Task: estimate the DFT (PBEsol) result for the neutral gallium vacancy (next to 4 Sb) in monoclinic Ga7P3As2Sb2 (Cm) (cell size N_atoms = 42).
Answer: average outward displacement of the defect's nearest neighbors -0.408 Å and largest displacement of a host atom 0.432 Å

Task: estimate the r2SCAN meta-GGA result for a neutral indium antisite on the aluminum site (next to 4 P) in monoclinic In5Al2P4Sb3 (Cm) (cell size N_atoms = 42).
Answer: average outward displacement of the defect's nearest neighbors 0.147 Å and largest displacement of a host atom 0.149 Å

Task: estimate the r2SCAN meta-GGA result for the neutral sulfur vacancy (site 6 of 6) in trigonal ordered Cd0.875Zn0.125S0.75Se0.25 (P3m1) (cell size N_atoms = 48).
Answer: average outward displacement of the defect's nearest neighbors -0.426 Å and largest displacement of a host atom 0.708 Å

Q: What does r2SCAN meta-GGA give for the neutral bromine vacancy in elpasolite Cs2NaInBr6 (cell size N_atoms = 30)?
A: The average outward displacement of the defect's nearest neighbors is 0.111 Å and the largest displacement of a host atom is 0.191 Å.

Task: estimate the r2SCAN meta-GGA result for a neutral La-on-In antisite in SrLaAuIn (F-43m) (32-atom cell).
Answer: average outward displacement of the defect's nearest neighbors 0.197 Å and largest displacement of a host atom 0.708 Å

Task: estimate the r2SCAN meta-GGA result for a neutral Zn vacancy (site 1 of 3) in PtZn3 (C2/m) (32-atom cell).
Answer: average outward displacement of the defect's nearest neighbors -0.050 Å and largest displacement of a host atom 0.148 Å

Task: estimate the r2SCAN meta-GGA result for the neutral tantalum vacancy (site 2 of 3) in triclinic Ta3NbC (P-1) (cell size N_atoms = 30).
Answer: average outward displacement of the defect's nearest neighbors 0.025 Å and largest displacement of a host atom 0.162 Å

Q: What does r2SCAN+D3(BJ) give for a neutral platinum antisite on the selenium site (site 4 of 6) in trigonal Hf4PtSe6Te4 (P3m1) (cell size N_atoms = 45)?
A: The average outward displacement of the defect's nearest neighbors is -0.098 Å and the largest displacement of a host atom is 0.112 Å.

Task: estimate the r2SCAN meta-GGA result for the neutral tin vacancy in monoclinic La4CoSnBi (P2_1/m) (cell size N_atoms = 28).
Answer: average outward displacement of the defect's nearest neighbors 0.124 Å and largest displacement of a host atom 0.215 Å

Q: What does DFT (PBEsol) give for a neutral titanium antisite on the manganese site in cubic TiMn4Sn (F-43m) (cell size N_atoms = 24)?
A: The average outward displacement of the defect's nearest neighbors is 0.042 Å and the largest displacement of a host atom is 0.049 Å.

Task: estimate the r2SCAN meta-GGA result for a neutral zinc antisite on the mercury site in trigonal ordered Mg0.25Hg0.25Zn0.5Te (P3m1) (cell size N_atoms = 32).
Answer: average outward displacement of the defect's nearest neighbors -0.140 Å and largest displacement of a host atom 0.170 Å

Q: What does r2SCAN meta-GGA give for a neutral Zn vacancy (site 1 of 5) in MgZn5S2Se4 (Cm) (24-atom cell)?
A: The average outward displacement of the defect's nearest neighbors is -0.009 Å and the largest displacement of a host atom is 0.108 Å.

Q: What does r2SCAN meta-GGA give for the neutral lanthanum vacancy (site 4 of 5) in tetragonal MgLa14Bi (P4/mmm) (cell size N_atoms = 32)?
A: The average outward displacement of the defect's nearest neighbors is -0.155 Å and the largest displacement of a host atom is 0.533 Å.

Q: What does r2SCAN meta-GGA give for the neutral yttrium vacancy in monoclinic K2YBiS4 (P2/m) (cell size N_atoms = 32)?
A: The average outward displacement of the defect's nearest neighbors is 0.207 Å and the largest displacement of a host atom is 0.275 Å.

Q: What does r2SCAN meta-GGA give for the neutral nitrogen vacancy (site 3 of 3) in trigonal Ta4WC2N3 (P3m1) (cell size N_atoms = 40)?
A: The average outward displacement of the defect's nearest neighbors is 0.015 Å and the largest displacement of a host atom is 0.034 Å.

Q: What does r2SCAN meta-GGA give for a neutral copper antisite on the indium site (next to 12 Cu and 4 In) in triclinic HfCu8In3 (P1) (cell size N_atoms = 36)?
A: The average outward displacement of the defect's nearest neighbors is -0.052 Å and the largest displacement of a host atom is 0.159 Å.

Task: estimate the r2SCAN meta-GGA result for the neutral cadmium vacancy (site 5 of 5) in trigonal Cd5ZnS5Te (P3m1) (cell size N_atoms = 36).
Answer: average outward displacement of the defect's nearest neighbors -0.349 Å and largest displacement of a host atom 0.400 Å

Task: estimate the r2SCAN meta-GGA result for the neutral palladium vacancy (site 3 of 5) in tetragonal Pd12AuSn3 (P4/mmm) (cell size N_atoms = 32).
Answer: average outward displacement of the defect's nearest neighbors -0.041 Å and largest displacement of a host atom 0.075 Å

Q: What does HSE06 hybrid DFT give for the neutral silicon vacancy in monoclinic K3SiTe3 (C2/m) (cell size N_atoms = 28)?
A: The average outward displacement of the defect's nearest neighbors is 0.231 Å and the largest displacement of a host atom is 1.110 Å.

Task: estimate the r2SCAN meta-GGA result for a neutral silver antisite on the arsenic site in trigonal Ca3Ag3As2Sb (P31m) (cell size N_atoms = 27).
Answer: average outward displacement of the defect's nearest neighbors 0.028 Å and largest displacement of a host atom 0.061 Å

Q: What does r2SCAN meta-GGA give for a neutral sodium antisite on the strontium site in monoclinic NaSr2RuO6 (P2_1/c) (cell size N_atoms = 40)?
A: The average outward displacement of the defect's nearest neighbors is 0.026 Å and the largest displacement of a host atom is 0.130 Å.

Q: What does r2SCAN meta-GGA give for a neutral Si vacancy (next to 4 Ge) in Si4CGe3 (P-4m2) (64-atom cell)?
A: The average outward displacement of the defect's nearest neighbors is -0.331 Å and the largest displacement of a host atom is 0.442 Å.

Q: What does DFT (PBEsol) give for a neutral iridium antisite on the aluminum site (next to 6 Al and 8 Co) in tetragonal IrCo2Al3 (P4/mmm) (cell size N_atoms = 24)?
A: The average outward displacement of the defect's nearest neighbors is 0.012 Å and the largest displacement of a host atom is 0.050 Å.

Q: What does r2SCAN meta-GGA give for the neutral potassium vacancy in tetragonal K2TeI4 (I4/mmm) (cell size N_atoms = 28)?
A: The average outward displacement of the defect's nearest neighbors is 0.050 Å and the largest displacement of a host atom is 0.127 Å.

Q: What does r2SCAN meta-GGA give for a neutral Be vacancy (10-fold site) in Be17Hf2 (R-3m) (38-atom cell)?
A: The average outward displacement of the defect's nearest neighbors is -0.020 Å and the largest displacement of a host atom is 0.054 Å.

Q: What does r2SCAN meta-GGA give for the neutral iridium vacancy (site 2 of 2) in cubic Ti6Ir7Al16 (Fm-3m) (cell size N_atoms = 29)?
A: The average outward displacement of the defect's nearest neighbors is -0.008 Å and the largest displacement of a host atom is 0.130 Å.

Q: What does r2SCAN meta-GGA give for the neutral vanadium vacancy (site 1 of 2) in monoclinic Ta2WV3C6 (C2/m) (cell size N_atoms = 24)?
A: The average outward displacement of the defect's nearest neighbors is 0.029 Å and the largest displacement of a host atom is 0.110 Å.

Task: estimate the r2SCAN meta-GGA result for the neutral iodine vacancy in tetragonal Cs2ZrBr5I (I4mm) (cell size N_atoms = 36).
Answer: average outward displacement of the defect's nearest neighbors 0.331 Å and largest displacement of a host atom 0.331 Å

Q: What does r2SCAN meta-GGA give for the neutral zirconium vacancy in trigonal Zr3PtNi2Zn3 (P31m) (cell size N_atoms = 27)?
A: The average outward displacement of the defect's nearest neighbors is -0.155 Å and the largest displacement of a host atom is 2.264 Å.

Q: What does r2SCAN meta-GGA give for the neutral manganese vacancy in tetragonal Ag2MnGeS4 (I-4) (cell size N_atoms = 32)?
A: The average outward displacement of the defect's nearest neighbors is -0.104 Å and the largest displacement of a host atom is 0.180 Å.

Q: What does r2SCAN meta-GGA give for a neutral antimony antisite on the arsenic site (site 2 of 3) in orthorhombic Ga6As5Sb (Pmm2) (cell size N_atoms = 24)?
A: The average outward displacement of the defect's nearest neighbors is 0.122 Å and the largest displacement of a host atom is 0.136 Å.

Q: What does r2SCAN+rVV10 give for the neutral tungsten vacancy (site 1 of 3) in rhombohedral Ta2W3S9Se (R3m) (cell size N_atoms = 45)?
A: The average outward displacement of the defect's nearest neighbors is -0.006 Å and the largest displacement of a host atom is 0.421 Å.